Calculated properties

CHGNet 0.3.0 (machine-learned potential) predicts that Cu2InGaSe4 (space group I-4) (+1.5% biaxial strain in the (001) plane) has a volume per atom of 24.0 Å³/atom.

HSE06@PBE gives Pb<sub>3</sub>CaCs<sub>4</sub>Br<sub>12</sub> (space group Im-3m) a calculated min. direct gap of 3.030 eV.

GW (G₀W₀@PBEsol) predicts that zinc blende CdS has a calculated E<sub>gap</sub> of 1.88 eV. Experiment gives it a band gap of 2.4 eV (zincblende, 300 K, direct).

revTPSS predicts that CuZnO2 (space group P-4m2) has a density of states within about 0.2 eV of the Fermi energy of 0.520 states/eV per atom, a mean Fermi speed of 2.012 10⁵ m/s, a degree of spin polarisation around E<sub>F</sub> of -69.37 % and a maximum atom-resolved spin moment of 0.584 Bohr magnetons.

GGA-PBEsol gives Cu<sub>3</sub>AgO<sub>2</sub> (space group R-3m) a length of lattice vector a of 5.604 angstrom, a density ρ of 6.643 g/cc and a mean NN distance of 1.887 angstrom.

LDA predicts that Zn<sub>3</sub>LuPAs<sub>2</sub> (space group P-6m2) (+1% uniaxial deformation along [0001], cell otherwise fixed) has a directionally averaged hole effective mass (harmonic mean) of 0.132 m_0, an elastic strain energy of 1.200 meV per atom and an axial stress under uniaxial loading (tensile positive) of 1.714 GPa.

GGA-PBE predicts that Cd<sub>2</sub>SO (space group P4/mmm) ((110) plane strained biaxially by +1%) has a volume per atom of 17.6 Å³/atom.

r²SCAN+rVV10 gives Sn<sub>2</sub>GeSiO<sub>8</sub> (space group Pm) ((001) plane strained biaxially by +1.5%) a CBM effective mass of 0.23 m_0.

MS2 gives Mg2SSe (space group P3m1) (remark: doubtful: it includes the strain energy of another functional's geometry) a formation energy per atom of -1.45 eV/atom.

GGA-PBE gives SrPbTi2O6 (space group Pmm2) (+2.4% uniaxial strain along [010]) a maximum first-shell Ti–neighbour separation r<sub>max</sub> of 2.058 angstrom and a strain averaged over the two transverse directions of -2.070 %.

PET-MAD-S 1.6 (machine-learned potential) gives zinc-blende GaP (space group F-43m) a B<sub>0</sub> of 78 GPa. When GaP (F-43m) is measured, the bulk modulus is 88.8 GPa (single crystal, 300 K, from single-crystal elastic constants).

MACE-MPA-0 (machine-learned potential) gives TiCoZn2 (space group Fm-3m) a volume per atom of 13.4 Å³/atom.